Simulation summary

## Ba$_{4}$O$_{12}$TiZr$_{3}$ (P4/mmm, #123)
DFT-r2SCAN results
computed Kane energy E$_{P}$ of the lowest direct interband transition: 0.64 eV

## β-MgMoO$_{4}$ (C2/m, #12), gap: G0W0, wavelength: 589, thickness: 500
DFT-r2SCAN results
computed Kane energy E$_{P}$ of the lowest direct interband transition: 0.00 eV

## As$_{2}$STe$_{2}$ (R$\bar{3}$m, #166)
r²SCAN+rVV10 results
computed Kane energy E$_{P}$ of the lowest direct interband transition: 1.19 eV

## gamma-InSe (R3m, #160)
DFT-r2SCAN results
computed Kane energy E$_{P}$ of the lowest direct interband transition: 3.05 eV

## O$_{25}$PTa$_{9}$ (I$\bar{4}$, #82)
DFT-r2SCAN results
computed Kane energy E$_{P}$ of the lowest direct interband transition: 0.00 eV

## InO$_{8}$RbW$_{2}$ (P$\bar{3}$m1, #164)
DFT-r2SCAN results
computed Kane energy E$_{P}$ of the lowest direct interband transition: 0.00 eV

## 1:2 ordered perovskite Ba$_{3}$MgO$_{9}$Ta$_{2}$, gap: HSE06, wavelength: 589, thickness: 500
DFT-r2SCAN results
computed Kane energy E$_{P}$ of the lowest direct interband transition: 0.15 eV

## cubic HfO$_{7}$V$_{2}$ (Pa$\bar{3}$, #205)
r²SCAN+U results
computed Kane energy E$_{P}$ of the lowest direct interband transition: 0.00 eV
computed blueshift of the optical absorption onset from the electronic band gap: 0.12 eV
589 nm birefringence: 0.000
real refractive index (589 nm): 2.19

## O$_{19}$Sr$_{4}$Ta$_{6}$ (I23, #197), gap: HSE06, wavelength: 589, thickness: 500
DFT-r2SCAN results
computed Kane energy E$_{P}$ of the lowest direct interband transition: 0.00 eV

## As$_{2}$SeTe$_{2}$ (R$\bar{3}$m, #166)
r²SCAN+rVV10 results
computed Kane energy E$_{P}$ of the lowest direct interband transition: 1.01 eV

## NaS$_{2}$Sb (C2/m, #12)
DFT-r2SCAN results
computed Kane energy E$_{P}$ of the lowest direct interband transition: 4.90 eV

## Bi$_{2}$O$_{11}$Te$_{4}$ (C2/c, #15), gap: HSE06, wavelength: 589, thickness: 500
DFT-r2SCAN results
computed Kane energy E$_{P}$ of the lowest direct interband transition: 1.22 eV